DFT results

We ran r2SCAN+rVV10 on the etch step (*O)SiF3 + H(g) → *OH + SiF3(g) (H• breaking the last Si-O back bond, from the O side; once the site has reacted with 1 HF) on amorphous SiO2 surface with 4.1 fluorine atoms per square nanometer (reacting Si (initial bonds F 1.56, F 1.57, F 1.57, O 1.61 Å, 1.61 Å bond broken), 1.45 nm² cell area) (remark: one edge is a state of the slab's back; one patch of a glass that a learned potential made; one site of one small amorphous model; the surface is metastable, as it has a lower form) and found that its computed gap of the thin slab with its surface states (before the step) is 6.46 eV and its computed gap of the thin slab with its surface states (after the step, with any gaseous product gone) is 6.42 eV.